{"formula": "CuAu-I Ga₀.₅Al₀.₅As", "xc": "HSEsol", "calculated electronic band gap [eV]": 1.8}